1. beta-Ge3N4 (P63/m): a fit to the RPA's screening (on r2SCAN's bands) screening parameter 1.37 Å⁻¹
2. tetragonal Ag₂BeSnS₄ (I4̄2m): a fit to the RPA's screening (on r2SCAN's bands) screening parameter 1.27 Å⁻¹
3. monoclinic KH₂PO₃S (Cm): a fit to the RPA's screening (on r2SCAN's bands) screening parameter 1.34 Å⁻¹
4. orthorhombic BaSrPb₂O₆ (Pmn2₁): a fit to the RPA's screening (on r2SCAN's bands) screening parameter 1.32 Å⁻¹
5. orthorhombic MgInBr₃ (Pnma): a fit to the RPA's screening (on r2SCAN's bands) screening parameter 1.17 Å⁻¹
6. trigonal CdGaPS (P3m1): a fit to the RPA's screening (on r2SCAN's bands) screening parameter 1.23 Å⁻¹
7. Ra2Sc2O5 (Pbam): a fit to the RPA's screening (on r2SCAN's bands) screening parameter 1.39 Å⁻¹
8. rock-salt CaPo: a fit to the RPA's screening (on r2SCAN's bands) screening parameter 1.15 Å⁻¹
9. chalcopyrite ZnSiAs2 (I-42d): a fit to the RPA's screening (on r2SCAN's bands) screening parameter 1.22 Å⁻¹
10. rhombohedral Sr₆YSc(BO₃)₆ (R3̄): a fit to the RPA's screening (on r2SCAN's bands) screening parameter 1.43 Å⁻¹
11. stannite-type CuZn₂InSe₄: a fit to the RPA's screening (on r2SCAN's bands) screening parameter 1.20 Å⁻¹
12. rhombohedral SrPb₃S₄ (R3̄m): a fit to the RPA's screening (on r2SCAN's bands) screening parameter 1.20 Å⁻¹